Calculated properties

We ran r2SCAN+rVV10 on the band of the symmetric Si-O stretch of OH bonded to Si (mixed with the bend of OH bonded to Si; motion of the slab's own bonds; one mode per cell) on amorphous SiO$_{2}$ with surface trimethylsilyloxy (2.1 nm⁻²) and OH (2.1 nm⁻²) species (A$_{cell}$ = 1.5 nm²) (remark: such values missed their lab check in r2SCAN+rVV10; one small patch, and a learned potential made the glass) and found that its harmonic frequency is 949 1/cm.
We ran RPBE on the Σ51 (551)[1-10] symmetric tilt grain boundary in CsCl-type RhAl (remark: not checked against measurements) and found that its GB energy is 1.276 J/m^2.
When a freestanding 1.34-nm-thick (110)-oriented thin film of Mo (space group Im$\bar{3}$m, No. 229) (6 ML, T = 300 K, I ∥ [1$\bar{1}$$\bar{1}$]) is calculated with PBEsol + non-self-consistent spin-orbit coupling on rescaled r2SCAN geometries (remark: not checked against measurements), the Sharvin conductance per unit width with E$_{F}$ shifted by -0.2 eV is 22.9 G₀/nm, the Sharvin conductance per unit width with E$_{F}$ shifted by -0.1 eV is 23.5 G₀/nm, the Sharvin conductance per unit width with E$_{F}$ shifted by +0.1 eV is 25.8 G₀/nm and the Sharvin conductance per unit width with E$_{F}$ shifted by +0.2 eV is 27.6 G₀/nm.
When SiH$_{3}$OCH(CH$_{2}$N(CH$_{3}$)$_{2}$)(CH$_{3}$)(ads) on Ni$_{2}$Si(100) with Ni surface termination (δ phase, axis convention b < a < c) is calculated with rev-vdW-DF2 (remark: some starts fell apart, so it may be short-lived), the zero-point energy change on adsorption (ΔZPE) is -0.01 eV, the net atoms-in-molecules (AIM) charge of the adsorbate is 0.06 e, the adsorption-induced work function shift Δφ for a surface area of 1.05 nm² per adsorbate is -0.81 eV and the highest unscaled harmonic adsorbate frequency ω$_{max}$ is 3100 1/cm.
We ran dielectric-dependent r2SCAN hybrid on r2SCAN geometries on V on Si's site at the 90° Shockley partial in Si (space group Fd-3m) (Burgers vector 1/6⟨112⟩, line along ⟨110⟩, glide plane (111), core structure: glide set, with the double-period reconstruction, one defect per 15.4 Å of line) (remark: the same calculation in r2SCAN missed its lab check) and found that its binding energy to the dislocation in charge state -1 (positive = attractive) is 0.91 eV.
When Sr-doped rock-salt MgO (8 Sr replacing Mg in 16 formula units) (SQS, no configurational averaging, zero stress, space group: P1, pseudocubic axes: a ≤ b ≤ c) is calculated with PBEsol on r2SCAN+rVV10 geometries (remark: not checked against measurements), the average BEC of O along a is -2.19 e, the average Born effective charge of O along the b axis is -2.19 e and the site-averaged BEC of O along c is -2.15 e.
We ran r2SCAN on an In atom (bonded to 4 O and 1 H; to 6 O without the defect; 1.91 Å from the defect) at an O vacancy holding one H (charge -1; as H on metal; the missing O was bonded to 3 In and 1 Zn; nearest metals In at 2.1 Å, Zn at 2.3 Å, In at 2.5 Å, In at 2.8 Å and Ga at 3.0 Å) in InGaZnO$_{4}$ in the amorphous state (remark: such values missed their lab check, which had only other elements; a learned potential made the glass; it may ionize in a larger cell; metals trap two of the electrons, and in HSE06 such forms are almost never as stable as charge +1; includes a lasting rearrangement of the glass; the sign means little, as η is near 1) and found that its ¹¹⁵In NQCC (C_Q) is -246 MHz and its quadrupolar asymmetry parameter η$_{Q}$ is 0.95.
We ran r2SCAN ΔSCF on r2SCAN+rVV10 geometries on a C atom (in C6H15O3Si; bonded to 3 H and C; one of 3 alike) of the adsorbed product of the step N-H* + Si(OEt)4 → N-Si(OEt)3* + EtOH on NH$_{2}$- and NH-covered beta-phase Si$_{3}$N$_{4}$(0001) (6.0 and 6.0 per nm², respectively) (0.67 nm⁻² coverage) (remark: its lab check passed, but had no case like this; the product may have lower forms) and found that its binding energy E$_{b}$ of the carbon 1s level with respect to the vacuum level of the surface without adsorbates (calibrated to one measured line) is 289.33 eV.
When B on Ge's site next to a vacancy of Si in zinc-blende SiGe (space group F-43m) (an ordered alloy, net spin 2 μB at charge -1 and 1 μB at charge -2) is calculated with HISS (remark: the spin is unsure; the pair isn't bound at some charges; such values missed their lab check), the Franck–Condon shift d$_{FC}$ in charge state -1, from the geometry of charge state -2 is 0.19 eV, the Huang-Rhys parameter for charge state -1, from the relaxed geometry of charge state -2 is 13, the effective phonon frequency ħΩ for charge state -1 in the -1/-2 configuration coordinate diagram is 15 meV, the Franck–Condon shift d$_{FC}$ in charge state -2, from the geometry of charge state -1 is 0.17 eV, the Huang-Rhys parameter for charge state -2, from the relaxed geometry of charge state -1 is 12 and the effective phonon frequency ħΩ for charge state -2 in the -1/-2 configuration coordinate diagram is 14 meV.
When the elementary step H$_{2}$O* + I* → HI* + OH* on Ru(0001) is calculated with optB88-vdW//rev-vdW-DF2 (remark: the same calculation in rev-vdW-DF2 missed its lab check; the top lies below the separated reactants or products), the activation energy relative to the separately adsorbed reactants is 1.80 eV.
When In on Ga's site in wurtzite GaN (space group P63mc) (charge 0, atom: N with 3 Ga at 1.93 Å and 1 In at 2.11 Å, 2.1 Å from the defect) is calculated with r2SCAN ΔSCF (remark: such values missed their lab check), the N 1s core-level shift relative to the perfect crystal is -0.17 eV, the N 1s initial-state CLS vs. defect-free bulk is -0.13 eV and the screening contribution to the N 1s binding-energy shift with respect to the pristine crystal is -0.04 eV.
When the gas-phase dissociative electron attachment e⁻ + ZnCl(hfac) → ZnCl + hfac⁻ (hfac: hexafluoroacetylacetonato) is calculated with r2SCAN-D4//ωB97X-D3(BJ) (remark: not checked against measurements), the thermochemical onset at 0 K is 0.18 eV.
We ran r2SCAN+rVV10 on the reaction Si-O + NH3 → Si-NH2 + H-O of one molecule with one Si-O bond in non-crystalline SiOₓ of composition x = 1.75 (Si$_{40}$O$_{70}$ cell) (state: before adding the molecule, site: one bond picked for low E$_{TS}$, r = 1.63 Å, attacked Si coordination: 4 O, leaving O coordination: 2 Si at 140° to the bond) (remark: the glass is a bond-switching model) and found that its partial charge of the attacked silicon from Bader analysis is 3.27 e and its leaving O Bader charge is -1.63 e.
We ran DD-PBE0 on HSE06 geometries on the vacancy-vacancy pair ($\mathrm{V_{O}}$–$\mathrm{V_{O}}$) in HfZrO$_{4}$ (space group Pc, No. 7) (polar orthorhombic phase, Hf and Zr in alternate (001) planes, charge +1, spin 1/2, on the O site with 1 Hf and 2 Zr at a mean 2.11 Å and the O site with 2 Hf and 2 Zr at a mean 2.19 Å, about C1 symmetry, nucleus: Hf with 7 O at 2.04 to 2.26 Å, 6.5 Å from the atom with the most spin) and found that its atomic spin population (Voronoi partitioning) is 0.003 electrons.
We ran PBEsol on Si at the Rh(111)/α-quartz SiO$_{2}$(0001) coincidence interface with O-terminated SiO$_{2}$ (Γ = 1/0.81 atoms/nm², 13:4 interface supercell, twisted by 13.9°, SiO$_{2}$ lattice strained -1.5% and -1.5%) (remark: the same calculation in r2SCAN missed its lab check; an idealized interface, with no sites tried inside the SiO2; a lower, rearranged form isn't counted; the fracture surfaces are metastable; the bare oxygen-rich face may have a lower form) and found that its solute-induced change in the work of separation per solute atom in the Rice-Wang model, solute on the Rh side after fracture (negative = embrittling) is 0.00 eV.
When an isolated neutral Os–Bi atom pair (energetically lowest electronic state obtained) is calculated with scalar-relativistic r2SCAN, the highest occupied orbital eigenvalue ε$_{H}$ at 0.45 Å is -3.84 eV, the highest occupied orbital eigenvalue ε$_{H}$ at 0.5 Å is -4.05 eV, the highest occupied orbital eigenvalue ε$_{H}$ at 0.6 Å is -1.22 eV, the highest occupied orbital eigenvalue ε$_{H}$ at 0.7 Å is -2.17 eV, the highest occupied orbital eigenvalue ε$_{H}$ at 0.8 Å is -2.70 eV and the highest occupied orbital eigenvalue ε$_{H}$ at 0.9 Å is -3.51 eV.
We ran r2SCAN+rVV10 with HSE06 band edges + a hydrogenic model with r2SCAN's band mass on a C-for-Sb substitution ($\mathrm{C_{Sb}}$) in zinc-blende InSb (space group F$\bar{4}$3m, No. 216) (dopant-favourable growth limit, (Δμ_C, Δμ_Sb) = (0, -0.41) eV with respect to the elements) (remark: an unsure finite-size correction; not checked against measurements) and found that its ΔE$_{f}$(q = 0) with the Fermi energy at the VBM is 3.14 eV.
We ran LAK on r2SCAN geometries on an O atom (bonded to 2 In and 1 Zn; to 2 In and 2 Zn without the defect; 2.75 Å from the defect) at interstitial H (charge +1; as a hydroxyl; nearest metals Zn at 2.3 Å, Zn at 2.4 Å, In at 2.6 Å, In at 2.6 Å and In at 2.8 Å) in amorphous In-Ga-Zn oxide (In:Ga:Zn = 3:1:2) (remark: such values missed their lab check; a learned potential made the glass) and found that its nuclear quadrupole coupling constant C_Q of ¹⁷O is 3.85 MHz.
When an isolated neutral K–Au atom pair (lowest state found, referenced to the free atoms) is calculated with scalar-relativistic ωB97M-V (remark: not checked against measurements), the interaction energy at a separation of 1.3 Å is 42.98 eV, the interaction energy at a separation of 1.4 Å is 28.17 eV, the interaction energy at a separation of 1.5 Å is 18.39 eV, the interaction energy at a separation of 1.6 Å is 11.89 eV, the interaction energy at a separation of 1.8 Å is 4.552 eV and the interaction energy at a separation of 2 Å is 1.015 eV.
We ran HSE06 on r2SCAN geometries on an In atom (bonded to 6 O at 2.11 to 2.48 Å) in In$_{2}$O$_{3}$ in the amorphous state (pristine, quenched model 2) (remark: such values missed their lab check, which had only other elements; a learned potential made the glass) and found that its ¹¹⁵In NQCC (C_Q) is 281 MHz.
We ran HSE06 on interstitial C in monoclinic HfO2 (space group P21/c) (in its lowest form at each charge) (remark: not checked against measurements) and found that its shift of the defect formation energy on -1.5% hydrostatic volume change, q = +2, Fermi level pinned at the valence band maximum is 95 meV, its shift of the defect formation energy on +1.5% hydrostatic volume change, q = +2, Fermi level pinned at the valence band maximum is -125 meV, its change in defect formation energy at -2% biaxial strain in the (001) plane for charge state +2, with the Fermi level at the VBM is 199 meV, its change in defect formation energy at +2% biaxial strain in the (001) plane for charge state +2, with the Fermi level at the VBM is -274 meV, its ΔE$_{f}$ (q = +2, E$_{F}$ = E$_{VBM}$) at -1% strain under uniaxial stress along [100] is -7 meV and its ΔE$_{f}$ (q = +2, E$_{F}$ = E$_{VBM}$) at +1% strain under uniaxial stress along [100] is -1 meV.
We ran LAK on BaZnSi (space group P6$_{3}$/mmc, No. 194) (crystal structure from r2SCAN) and found that its ballistic conductance per unit area across the (0001) plane is 0.0647 ×10¹⁵ S/m², its ballistic conductance per unit area across the (10$\bar{1}$0) plane is 0.116 ×10¹⁵ S/m², its ballistic conductance per unit area across the (11$\bar{2}$0) plane is 0.116 ×10¹⁵ S/m² and its ballistic conductance per unit area across the (10$\bar{1}$1) plane is 0.112 ×10¹⁵ S/m².
We ran r2SCAN-D4//ωB97X-D3(BJ) on gaseous BO⁺ (singlet, cation of: boron monoxide) and found that its S–T gap E$_{triplet}$ − E$_{singlet}$ (without ZPVE) is 0.14 eV.
We ran LAK on r2SCAN geometries on a Zn atom (bonded to 4 O; 2.47 Å from the defect) at an O vacancy holding two H (charge +2; as one H on metal and a hydroxyl; the missing O was bonded to 1 In and 3 Zn; nearest metals Zn at 2.0 Å, Zn at 2.0 Å, In at 2.1 Å, Zn at 2.4 Å and Zn at 3.6 Å) in amorphous In-Ga-Zn oxide (In:Ga:Zn = 1:1:2) (remark: such values missed their lab check; a learned potential made the glass) and found that its ⁶⁷Zn quadrupolar coupling constant C_Q is -11.0 MHz.
When an isolated neutral Be–Cs atom pair (lowest-energy electronic solution found, head-on encounter, energy as E$_{CM}$) is calculated with scalar-relativistic CCSD(T) (remark: not checked against measurements), the turning-point distance for a collision energy of 1000 eV is 0.3842 Å and the turning-point distance for a collision energy of 3000 eV is 0.238 Å.
We ran PBE0-D3(BJ)/SMD//B3LYP-D4 on the aqueous oxidation of the Si-H bond of Si(GeH3)F2-H (a cluster model of SiGe) by H2O2 (3 further explicit waters, etchant at 1 mol/L, multistep oxidation) (remark: this method missed its lab check; the change with temperature is unreliable) and found that its log10(k$_{Eyring}$/s⁻¹) per bond at 80 °C with 1 mol/L etchant is 0.8.
When the elementary step CF$_{2}$CCHCCF* + * → CCCHCCF$_{2}$* + F* on θ-CuAl$_{2}$(001) with Al termination is calculated with RPBE//rev-vdW-DF2 (remark: the saddle has no imaginary mode on a rigid slab; the saddle is mainly another motion than the bond's breaking), the barrier height from the adsorbed reactant to the transition state is 0.21 eV and the transition-state energy referenced to the vapor-phase reactant is -3.11 eV.
We ran ωB97M-V//ωB97X-D3(BJ) on the gas-phase ion-pair formation e⁻ + GeHEt3 → GeEt3⁺ + H⁻ + e⁻ (remark: not checked against measurements) and found that its thermochemical onset at 0 K is 8.86 eV.
We ran ωB97M-V//ωB97X-D3(BJ) on the dissociative attachment process e + Si(SiCl$_{3}$)Cl → Cl + Si(SiCl$_{3}$)⁻ in the gas phase (remark: not checked against measurements) and found that its thermochemical onset at 0 K is 1.93 eV.
When aqueous [Co(C5H8NO2)(H2O)4]⁺ (octahedral, quartet, ligand bound by 1 amine N and 1 carboxyl O; ligand, in any protonation state: L-prolinate) is calculated with ωB97M-V/SMD//B3LYP-D4 with no outer waters, the WBI(Co–O_carboxyl) is 0.20, the Co–N(amine) Wiberg bond index is 0.21, the minimum Co–water Wiberg bond order is 0.14 and the Co–H₂O Wiberg bond order (highest value) is 0.15.
When the aqueous-phase reaction between HF and GeHF$_{2}$(SiH$_{3}$) forming GeHF$_{3}$ and SiH$_{4}$ (solutes in molecular (undissociated) form, 1 M in pure water, implicit solvation only) is calculated with ωB97M-V/C-PCM//B3LYP-D4 (remark: checked against only a few measurements), the free energy of reaction ΔG$_{r}$ (T = 25 °C) is -40.7 kJ/mol.
We ran PBEsol + Boltzmann transport with a constant mean free path on C15 LaNi2 (space group Fd-3m) (r2SCAN structure) (remark: the same calculation in r2SCAN missed its lab check) and found that its low-field ordinary Hall constant at 295 K (positive if hole-like) is 2.96 ×10⁻¹⁰ m³/C.